[HSE06-D3(BJ)//r²SCAN+rVV10] HfO2(-111) (monoclinic, fluorinated surface, 18.3 F/nm²), reaction Hf* + THF(g) → Hf(THF)* at a top Hf atom (originally bonded to 6 F; already out on the surface, 6.3 Å from its lattice site), for a reconstructed variant of the surface, lateral cell area 1.31 nm² (remark: not checked against measurements; a state may be metastable; the surface has many rebuilt forms, and lower ones may exist; the surface is metastable, as it has a lower form): reaction energy of the ligand's uptake = -1.60 eV
[RPBE//r²SCAN+rVV10] α-AlF3(01-12), five-coordinated site, reaction Al(CH3COO)* + F* + CH3COOH(g) → Al(CH3COO)2* + HF(g) at a top Al atom (originally bonded to 5 F), 1.92 nm² supercell (remark: not checked against measurements; a state may be metastable): reaction energy of the ligand's uptake = 1.07 eV
[HSE06-D3(BJ)//r²SCAN+rVV10] (111) surface of CaF2, reaction Ca* + F* + SiH4(g) → CaH* + SiH3F(g) at a top Ca atom (originally bonded to 7 F), 1.52 nm² supercell (remark: not checked against measurements): reaction energy of the ligand's uptake = 1.32 eV
[rev-vdW-DF2//r²SCAN+rVV10] NiCl2(10-14) with an extra NiCl2 formula unit, reaction Ni* + THF(g) → Ni(THF)* at the added Ni atom (originally bonded to 4 Cl), 1.44 nm² supercell (remark: not checked against measurements): reaction energy of the ligand's uptake = -1.17 eV
[rev-vdW-DF2//r²SCAN+rVV10] amorphous GaF3, reaction Ga(HCOO)2* + F* + HCOOH(g) → Ga(HCOO)3* + HF(g) at a top Ga atom (originally bonded to 5 F), 1.39 nm² supercell (remark: not checked against measurements; one site of one small amorphous model): reaction energy of the ligand's uptake = 0.08 eV
[ωB97M-V//r²SCAN+rVV10] bare bixbyite Y2O3(111), reaction Y* + CF3COOH(g) → Y(CF3COO)* + H* (on O) at a top Y atom (originally bonded to 5 O), 1.94 nm² cell (remark: not checked against measurements; a state may be metastable): reaction energy of the ligand's uptake = -3.21 eV
[HSE06-D3(BJ)//r²SCAN+rVV10] β-ZrF4(100) with one added ZrF4 unit, reaction ZrI3* + F* + HI(g) → ZrI4* + HF(g) at the added Zr atom (originally bonded to 6 F), 1.54 nm² supercell (remark: not checked against measurements): reaction energy of the ligand's uptake = 0.55 eV
[ωB97M-V//r²SCAN+rVV10] (010) surface of YF3, reaction Y* + CO(g) → Y(CO)* at a top Y atom (originally bonded to 8 F), 1.66 nm² supercell (remark: not checked against measurements): reaction energy of the ligand's uptake = -0.42 eV
[RPBE//r²SCAN+rVV10] amorphous ZrF4, reaction ZrH* + F* + SiH4(g) → ZrH2* + SiH3F(g) at a top Zr atom (originally bonded to 6 F), 1.39 nm² cell (remark: not checked against measurements; one site of one small amorphous model): reaction energy of the ligand's uptake = 1.38 eV
[HSE06-D3(BJ)//r²SCAN+rVV10] clean (100) surface of CoO, reaction Co* + H(Me2amd)(g) → Co(Me2amd)* + H* (on O) (Me2amd = N,N'-dimethylacetamidinate) at a top Co atom (originally bonded to 5 O), 1.42 nm² supercell (remark: not checked against measurements; a state may be metastable): reaction energy of the ligand's uptake = -1.26 eV
[RPBE//r²SCAN+rVV10] alpha-PdCl2(110), reaction Pd* + Cl* + HNMe2(g) → Pd(NMe2)* + HCl(g) at a top Pd atom (originally bonded to 4 Cl), 1.55 nm² supercell (remark: not checked against measurements): reaction energy of the ligand's uptake = 0.03 eV
[r²SCAN+rVV10] CrF3(01-12) (5-fold-coordinated site), reaction Cr* + F* + Hhfac(g) → Cr(hfac)* + HF(g) at a top Cr atom (originally bonded to 5 F), 1.27 nm² supercell (remark: not checked against measurements): reaction energy of the ligand's uptake = -1.61 eV